According to PET-OMAD-S (machine-learned potential), substitutional Sb on the Se site (site 1 of 3) in TiMoSSe3 (P3m1, #156) (on 1 of 12 sublattice sites) (remark: doubtful: it includes the strain energy of another functional's geometry) has a substitution energy of 1.51 eV.

At the rSCAN level, Sn substituting for Sb in B2SbAs (P-4m2) (1 in 8) (remark: doubtful: it includes the strain energy of another functional's geometry) shows a substitution energy of 0.73 eV.